DFT results

## Fe2TiAl [P4/mmm, #123]
r2SCAN+SOC results
magnetic anisotropy constant: -0.47 MJ/m³
magnetic anisotropy energy: -0.077 meV per magnetic atom

## SnTe0.75Se0.25 [Pnma, #62], disordered solid solution
hybrid DFT (HSE06) results
calculated gap bowing: 0.07 eV

## Mo3MnB3 [Cmcm, #63]
r2SCAN+SOC results
magnetic anisotropy constant: 0.83 MJ/m³
magnetic anisotropy energy: 0.38 meV per magnetic atom
magnetic anisotropy field: 6.5 T
magnetic hardness parameter: 3.20
bound on the energy product: 20 kJ/m³

## Y3Ag2Au [P-3m1, #164]
DFT (r2SCAN) results
field gradient Vzz (Au): 2.34 ×10²¹ V/m²
field gradient's asymmetry (Au): 0.00
quadrupole coupling size (Au): 31.0 MHz
highest NQR line (Au): 15.5 MHz

## CaCo5Si3 [Cmcm, #63]
r2SCAN+SOC results
magnetic anisotropy constant: 0.27 MJ/m³
magnetic anisotropy energy: 0.042 meV per magnetic atom
magnetic anisotropy field: 1.5 T
magnetic hardness parameter: 1.25
bound on the energy product: 44 kJ/m³

## In5S8 [F-43m]
DFT (r2SCAN) results
shear modulus: 13.0 GPa
Young's modulus: 36.1 GPa
universal anisotropy index: 0.25

## Ba2TaMoO6 [Fm-3m]
r2SCAN+SOC results
magnetic anisotropy constant: 0.15 MJ/m³
magnetic anisotropy energy: 0.13 meV per magnetic atom

## film of tetragonal Bi2O2Se (101) on cubic Na2Se (110)
r2SCAN+rVV10 with HSE06 band edges results
conduction offset (film less substrate): -2.32 eV